Simulation summary

## Cu2CdGe3S8 [P-4, #81], light: sun, lifetime: 1, gap: HSE06, bands: semilocal
AMSET (on r²SCAN's bands) results
electron drift mobility in the PV cell: 115.2 cm²/Vs
hole mobility in the cell: 8.5 cm²/Vs